First-principles data

We ran hybrid DFT (HSE06) on Cs2Au2TeSe in Amm2 (1 + 1 superlattice) and found that its mean distance from Se to its 2 nearest neighbours is 2.437 Å.